Calculated properties

PET-MAD-S 1.6 (machine-learned potential) run on AgBSe2 [I-42d] (remark: doubtful: the cell is unstable against strain in DFT) finished: stiffness matrix element C11 = 109.1 GPa, stiffness matrix element C12 = 61.16 GPa, stiffness matrix element C13 = 61.29 GPa, stiffness matrix element C33 = 76.53 GPa, stiffness matrix element C44 = -5.98 GPa
EAM (force field) run on Ag4Al [#87] (remark: doubtful: it relaxed to a cell whose proportions differ from the given one's by over 8%) finished: stiffness matrix element C11 = 136.7 GPa, stiffness matrix element C12 = 59.08 GPa, stiffness matrix element C13 = 80.86 GPa, stiffness matrix element C33 = 118.0 GPa, stiffness matrix element C44 = 36.44 GPa, maximum zone-centre phonon frequency ω_max of the modelled cell = 223.2 cm-1
MACE-MPA-0 (machine-learned potential) run on Ag2ZrTeO6 [R3] (remark: doubtful: the cell is unstable against strain in DFT) finished: stiffness matrix element C11 = 143.4 GPa, stiffness matrix element C12 = 91.47 GPa, stiffness matrix element C13 = 40.26 GPa, stiffness matrix element C33 = 71.95 GPa, stiffness matrix element C44 = -10.26 GPa
DFT (PBEsol) run on Hf3C2N [#164] (remark: doubtful: two programs disagree under PBEsol) finished: stiffness matrix element C11 = 524.2 GPa
DFT (PBEsol) run on Na3VH6 [#148] (remark: doubtful: the cell is unstable against strain in DFT) finished: stiffness matrix element C11 = 49.61 GPa, stiffness matrix element C12 = 30.63 GPa, stiffness matrix element C13 = 16.67 GPa, stiffness matrix element C33 = 57.18 GPa, stiffness matrix element C44 = -8.64 GPa
PET-OMat-S (machine-learned potential) run on Sc2Sn [I4/mmm] (remark: doubtful: it relaxed to a cell whose proportions differ from the given one's by over 8%) finished: stiffness matrix element C11 = 63.26 GPa, stiffness matrix element C12 = 88.34 GPa, stiffness matrix element C13 = 54.50 GPa, stiffness matrix element C33 = 71.70 GPa, stiffness matrix element C44 = 40.64 GPa
PET-OMat-S+D3(BJ) (machine-learned potential) run on MgGa2SnO6 [#164] finished: stiffness matrix element C11 = 29.06 GPa, stiffness matrix element C12 = 325.7 GPa, stiffness matrix element C13 = 40.28 GPa, stiffness matrix element C33 = 50.21 GPa, stiffness matrix element C44 = -523.7 GPa
DFT (PBEsol) run on CaZnO2 [P-4m2] (remark: doubtful: the cell is unstable against strain in DFT) finished: stiffness matrix element C11 = 166.6 GPa, stiffness matrix element C12 = 187.8 GPa, stiffness matrix element C13 = 76.78 GPa, stiffness matrix element C33 = 55.18 GPa, stiffness matrix element C44 = 19.56 GPa